Calculated properties

| Compound | Space group | Theory | Largest spin moment on one atom [μB] |
|---|---|---|---|
| monoclinic Ag₇V₅O₁₂ | C2, no. 5 | DFT (r2SCAN) | 1.870 |